ordered W0.5Mo0.5Te2 in P-6m2, No. 187, Sc on the Mo site, on 1 of 4 sublattice sites / DFT-HSE06 / theoretical gap between filled and empty levels: 0.000 eV / net spin moment of the cell: 1.001 μB / largest spin moment on one atom: 0.359 μB
Zr4C3N in Pm-3m, No. 221 / AM05 / volume: 12.5 Å³ per atom
Ag5CuSn2 in Pm, No. 6, Au on the Ag site (site 3 of 5), doped with 10% gold / DFT-PBEsol / lattice constant a: 5.058 Å / lattice constant b: 4.685 Å / lattice constant c: 5.907 Å / mean distance from the doped site to its 12 nearest neighbours: 2.923 Å / change in volume per atom: 0.028 %
löllingite (iron diarsenide), (010) facet, film thickness 18.0 Å / MS2 (remark: doubtful) / theoretical smallest direct gap: 0.666 eV
BiSb3Te6 in Cm, No. 8, sheet, layer count 1 / revPBE+D3(BJ) / electron affinity: 4.15 eV
Rb2OsBr6 in Fm-3m, (111) surface, 11.9 Å film / CHGNet 0.3.0 (machine-learned potential) / surface energy: 0.03 J/m²
NiMoP2(10-10) slab in P63/mmc, No. 194, film thickness 8.7 Å / DFT-PBE / mean distance to the nearest neighbour: 2.317 Å / distance between the film's outermost nuclei: 7.821 Å / shortest distance between two atoms: 2.226 Å
CuSnO2 in P4mm, No. 99 / PBE+D3(BJ) / formation energy: -0.82 eV per atom